Computed values

Calculations on K2NaMnCl6 (I4/m) with r²SCAN yield a largest on-site spin moment of 3.746 μB.

Calculations on the (3 1 1) surface of L12 Au3Cu (4.8-Å-thick slab) with PBEsol yield a specific surface energy of 1.2 J/m2.

With r²SCAN, we obtain for Ti5NbC2 (#6) an E_form of -0.5 eV/atom.

With PBEsol, we obtain for a Pd dopant on a Ga site in wurtzite gallium(III) arsenide (on 1 of 18 sublattice sites) (remark: doubtful) a substitution energy E_sub of 1.5 eV.

With r²SCAN, we obtain for the (11-20) surface of CaYPd4Al2 (P-6m2) (10.8 Å film) a specific surface energy of 1.3 J/m2.

With LDA, we obtain for the (10-10) surface of ReB2-type RuB2 (P63/mmc) (7.5 Å film) (remark: doubtful: it includes the strain energy of another functional's geometry) a specific surface energy of 2.6 J/m2.

Calculations on neutral interstitial O in HfZr4C5 (#12) (30-site supercell) with r2SCAN+rVV10 yield a near-Fermi-level density of states (DOS, window half-width ≈ 0.4 eV) of 0.151 states/eV per atom.

With r²SCAN, we obtain for TiCu5 (#216) a mean atomic volume of 12 Å³ per atom.

Calculations on a neutral Au antisite on the Pd site in CrPd2Au (#123) (32-atom supercell, elemental reference states) with PET-OMat-S (machine-learned potential) yield a formation energy of 0.1 eV.

With r2SCAN+SOC, we obtain for a Sn dopant on an Al site in SrTiPt2Al (#119) (on 1 of 5 sublattice sites) a near-Fermi-level density of states (DOS, window half-width ≈ 0.4 eV) of 0.800 states/eV per atom.

With r²SCAN, we obtain for a free-standing 2D crystal of WMo4S4Se6 (#8) (2-layer slab) a reciprocal of the direction-averaged inverse hole effective mass of 1.211 m_0.

Calculations on W2RuIr (#12) with PET-OMAD-S (machine-learned potential) yield an E_form of -0.1 eV/atom.